Ba2ZnP2 in Ibam, no. 72 by r2SCAN+rVV10 → ΔE for loss of Zn as a solid 0.59 eV per Zn atom